Computed values

## a-InGaZnO4 at a low density of 4.75 g/cm³, Zn atom (bonded to 4 O; 2.81 Å from the defect) at an O vacancy holding two H (charge 0; as two H on metals; the missing O was bonded to 1 Ga and 2 Zn; nearest metals Ga at 1.8 Å, Zn at 2.0 Å, Zn at 2.8 Å, In at 2.9 Å and Ga at 3.7 Å)
r2SCAN meta-GGA results
remark: not checked against measurements; a learned potential made the glass; with the core hole its sign may differ
initial-state Zn 1s core-level binding energy shift relative to the Zn average in the defect-free film: -0.10 eV
initial-state zinc 1s core-electron binding energy minus that of the same atom without the defect: 0.36 eV